DFT results

optB88-vdW//r2SCAN+rVV10 run on bare TiN(100), reaction AlMe2(OiPr) → AlMe(OiPr)* + Me* (AlMe2(OiPr) = isopropoxodimethylaluminium), 1.16 nm² cell (remark: r2SCAN+rVV10 missed its lab check on barriers) finished: barrier height measured from the adsorbed state = 1.96 eV, TS energy relative to separated reactants = -0.69 eV
rev-vdW-DF2//r2SCAN+rVV10 run on GaN(10-10) with Ga-NH2 and N-H surface groups, one on each top Ga and N atom, reaction N-H* + Hf(NMe2)4 → N-Hf(NMe2)3* + HNMe2 (first ligand exchange), 0.99 nm² simulation cell (remark: r2SCAN+rVV10 missed its lab check on barriers) finished: ΔE‡ (from the adsorbed state) = 0.69 eV, transition state energy with respect to the isolated reactants = -0.19 eV, backward barrier from the adsorbed products = 0.51 eV, overall reaction barrier, maximum energy rise from any state to a subsequent state, including product desorption = 0.69 eV
RPBE//r2SCAN+rVV10 run on otherwise H-covered Si(001)-2×1 with rebonded SB steps, reaction PH3(g) → PH2* + H* (dissociative adsorption; PH2 goes to the Si atom and H to the Ge atom) at two neighbouring rebonded atoms at a step's foot (bare Si and bare Ge), 4.73 nm² cell (remark: r2SCAN+rVV10 missed its lab check on barriers) finished: ΔE‡ (from the adsorbed state) = 0.22 eV, transition state energy with respect to the isolated reactants = -0.60 eV, reverse activation barrier Ea(rev) = 1.19 eV
HSE06-D3(BJ)//r2SCAN+rVV10 with a CCSD(T) cluster correction run on α-quartz SiO2(10-10) with 7.6 vicinal silanols per nm², etch step (*O)3Si(OH) + HF(g) → (*O)3SiF + H2O(g) (HF replacing OH, with a neighbouring group of the surface as the proton's relay), lateral cell size: 1.31 nm² (remark: r2SCAN+rVV10 missed its lab check on barriers; a higher saddle may lie on the way) finished: barrier height ΔE‡ above the adsorbed pre-reaction complex = 1.71 eV, barrier height relative to the separated reactants = 1.10 eV, backward barrier from the surface-bound products = 1.45 eV, effective barrier (largest energy rise from an earlier to a later state along the pathway, including desorption) = 1.80 eV
RPBE//r2SCAN+rVV10 run on Si(111) with one H bonded to every outermost Si atom, etch step Br2(g) → Br (on a further H) + Br (on a further Si), with the surface's Si-Si and Si-H parted, which frees HBr (the first reaction of Br2 near the Si-Si back bond of (*Si)2SiBr2; once the site has reacted with 1 HBr), in-plane supercell area: 1.15 nm2 (remark: r2SCAN+rVV10 missed its lab check on barriers; another bond may react more easily) finished: barrier height measured from the adsorbed state = 0.86 eV, TS energy relative to separated reactants = 0.93 eV, barrier height for the reverse reaction = 0.45 eV, overall barrier (largest rise from any state to a later one) = 0.93 eV
RPBE//r2SCAN+rVV10 run on unpassivated, adsorbate-free Si(001) surface, 2×1, reaction Si2H6(g) → Si2H5* + H* (dissociative adsorption; Si2H5 goes to the C atom and H to the Si atom) at the two atoms of one dimer (bare Si and bare C), 2.36 nm² simulation cell (remark: r2SCAN+rVV10 missed its lab check on barriers) finished: ΔE‡ (from the adsorbed state) = 0.16 eV, transition state energy with respect to the isolated reactants = 0.38 eV, reverse activation barrier Ea(rev) = 1.78 eV, overall energy barrier (largest rise from any state to a later one) = 0.38 eV
HSE06-D3(BJ)//r2SCAN+rVV10 run on β-Si3N4(0001) slab capped with 6.0 OH/nm² and 6.0 NH/nm², etch step (*N)2(*NH)Si(OH) + HF(g) + HF(g) → (*N)2SiF(OH)···*NH2 + HF(g) (HF adding across the Si-N back bond (to *NH), with a second HF as the proton's relay), lateral cell size: 1.50 nm² (remark: r2SCAN+rVV10 missed its lab check on barriers; a higher saddle may lie on the way; the surface is metastable, as it has a lower form) finished: barrier height ΔE‡ above the adsorbed pre-reaction complex = 0.99 eV, barrier height relative to the separated reactants = -0.09 eV, activation energy Ea of the reverse reaction from an intermediate = 0.73 eV, effective barrier (largest energy rise from an earlier to a later state along the pathway, including desorption) = 1.58 eV
RPBE//r2SCAN+rVV10 run on W (110), bare, reaction aniline → NHPh* + H* (by N-H scission), 1.13 nm² periodic slab model (remark: r2SCAN+rVV10 missed its lab check on barriers) finished: barrier height measured from the adsorbed state = 0.86 eV, TS energy relative to separated reactants = -0.48 eV
HSE06-D3(BJ)//r2SCAN+rVV10 run on fluorinated α-Al2O3(0001), with 15.3 F per nm², ligand transfer F* + BCl3 → Cl* + BFCl2, which hands Cl to a top Al atom (originally bonded to 3 O and 3 F; already with 2 Cl in place of as many F), 1.37 nm² cell (remark: r2SCAN+rVV10 missed its lab check on barriers; a lower path may exist; a surface atom is also pulled from its site) finished: barrier height measured from the adsorbed state = 2.13 eV, TS energy relative to separated reactants = 1.71 eV, backward barrier from the adsorbed product state = 0.54 eV, overall activation energy with desorption included, taken as the largest climb from any state to a later one = 2.13 eV
RPBE//r2SCAN+rVV10 run on bare Ru(0001) facet, reaction C5H5* + H* → CpH (ligand's removal by adsorbed hydrogen; following CpH → C5H5* + H*), 1.01 nm² simulation cell (remark: not checked against measurements) finished: Ea = 0.79 eV, backward barrier from the adsorbed products = 0.31 eV, overall reaction barrier, maximum energy rise from any state to a subsequent state, including product desorption = 1.27 eV
PBE0-D3(BJ) on r2SCAN+rVV10 geometries run on amorphous SiBCN (hydrogen content 8 at.%, cell composition Si28B24N54C8H10), reaction Si-C + HBr → Si-Br + H-C of one molecule with one Si-C bond, at the bond with the most stable TS found (remark: barely checked against measurements; the glass is a bond-switching model; this glass's gap and easiest reactions may be those of defects; probably about 0.2 eV too low, to judge by coupled cluster on molecules; the molecule may have easier ways to react) finished: transition-state energy above the molecule's lowest state beside the bond = 1.55 eV
optB88-vdW//r2SCAN+rVV10 run on amorphous Si2N2O surface model with NH2, OH and NH groups at respective areal densities of 1.7, 3.4 and 3.4 nm⁻², reaction N-H* + Ru(EtCp)2 → N-Ru(EtCp)* + EtCpH (Ru(EtCp)2 = bis(ethylcyclopentadienyl)ruthenium), 1.18 nm² periodic slab model (remark: r2SCAN+rVV10 missed its lab check on barriers; its edge-sharing tetrahedra may be unusually reactive; one patch of a glass that a learned potential made; the slab has a lower form) finished: barrier height measured from the adsorbed state = 2.11 eV, TS energy relative to separated reactants = 0.97 eV
r2SCAN+rVV10 run on H/Ge(111), reaction SiHSiH3(g) + H* → SiH2(SiH3)* (insertion in a surface bond) at a surface Ge atom, 1.25 nm² simulation cell (remark: not checked against measurements; no saddle was found) finished: Ea from the start of the path = 0.00 eV
optB88-vdW//r2SCAN+rVV10 run on amorphous HfO2 with 6.7 OH/nm², reaction O-H* + GaMe3 → O-GaMe2* + CH4 (GaMe3 = trimethylgallium), 1.19 nm² periodic slab model (remark: r2SCAN+rVV10 missed its lab check on barriers; one patch of a glass that a learned potential made) finished: barrier height measured from the adsorbed state = 0.53 eV, TS energy relative to separated reactants = -0.51 eV
optB88-vdW//r2SCAN+rVV10 run on Pt (111), bare, reaction Hf(MeCp)2Me2 → C14H19Hf* + H* (by C-H scission; Hf(MeCp)2Me2 = dimethylbis(methylcyclopentadienyl)hafnium), 1.07 nm² periodic slab model (remark: r2SCAN+rVV10 missed its lab check on barriers; a lower path may exist; a lower, reacted state exists; its electronic state is in doubt) finished: barrier height measured from the adsorbed state = 0.56 eV